Within r2SCAN, VAs (#63) is found to have a highest magnetic moment on any atom of 1.56 μB, a volume magnetization μ0M of 0.00 T and an absolute DOS spin polarization at EF of 0.0 %. Within r2SCAN, MnRu2Ga2Ge2 (#80) is found to have a highest magnetic moment on any atom of 4.07 μB, a volume magnetization μ0M of 0.00 T, an absolute DOS spin polarization at EF of 0.0 % and an E(lowest non-FM order) − E(FM) of -27 meV per magnetic atom.